HSE03 predicts that an isolated sheet of SnSe (+1% biaxial strain in its plane) (remark: doubtful: the k-points may have missed a band edge, or a crossing of bands) has a conduction band minimum below the vacuum level of 3.32 eV.
PBE+D3(BJ) gives Sn2PtS5Se (P3m1, #156) (+1% uniaxial strain along [0001]) (remark: doubtful) a harmonic mean of the directional hole effective masses of 1.195 mₑ.